Simulation summary

At the r²SCAN level, Li2TbGa intermetallic (space group No. 225) (element: Li) (remark: 4f moments left out) shows an E_bind (least tightly bound Li atom) of 0.59 eV, an extraction voltage of the most weakly bound Li atom of 0.59 V, an effective volume of the most weakly bound Li atom of 6.1 Å3 and a change in total magnetization of the cell upon extraction of one lithium atom of 0.00 μB.